amorphous InGaZnO4, Ga atom (bonded to 4 O; 3.52 Å from the defect) at interstitial H (charge +1; as a hydroxyl; nearest metals Zn at 2.5 Å, Ga at 2.5 Å, In at 2.6 Å, In at 3.4 Å and In at 3.4 Å) by r²SCAN (remark: not checked against measurements; a learned potential made the glass; without the cell's charged background, about 0.2 eV higher per unit of positive charge; with the core hole its sign may differ) → initial-state Ga 1s core-level shift (CLS) from the mean Ga binding energy in the defect-free film 0.18 eV, change in the atom's initial-state Ga 1s binding energy on introducing the defect 0.11 eV